DFT results

We ran SevenNet-l3i5 (machine-learned potential) on Fe2CoAu in P4/mmm (remark: doubtful: it relaxed to a cell whose proportions differ from the given one's by over 8%) and found that its elastic stiffness coefficient c11 is 189.1 GPa, its elastic stiffness coefficient c12 is 190.1 GPa, its elastic stiffness coefficient c13 is 186.2 GPa, its elastic stiffness coefficient c33 is 251.4 GPa and its elastic stiffness coefficient c44 is 98.07 GPa.
We ran PBE on Ti2ZrTa2Si5 in R3m, #160 and found that its density of electronic states g(E) within roughly 0.2 eV on either side of the Fermi level is 0.574 states/eV per atom.
We ran GFN1-xTB (tight binding) on wurtzite aluminium phosphide in P63mc, #186 (ε_[1-100] = -1%, uniaxial) and found that its volume per atom is 21.4 A^3/atom.
We ran MACE-MPA-0 (machine-learned potential) on ordered Mg0.2Cd0.4Zn0.4O in R3m, #160 and found that its volume per atom is 14.1 A^3/atom.
When wurtzite GaAs in P63mc (on the lattice of AlAs) is calculated with MACE-MPA-0 (machine-learned potential), the lowest zone-centre optic mode frequency (negative when imaginary) is 65.43 cm-1.
When a two-dimensional crystal of NiClI is calculated with PBEsol, the net spin moment is 0.66 μB/atom.
We ran SCAN on zirconium orthosilicate in F-43m, #216 (remark: doubtful) and found that its hole conductivity effective mass (directional harmonic mean) is 2.132 mₑ.
When WMo3Te8 in Pm (+1% biaxial strain in the (001) plane) is calculated with r²SCAN+rVV10, the density of electronic states g(E) within roughly 0.4 eV on either side of the Fermi level is 0.312 states/eV per atom.